With M06-SX, we obtain for Cs4 I1 P1 [C2/m] (remark: doubtful: the gap is so narrow that the bands may be crossed or inverted) a theoretical band gap of 0.13 eV.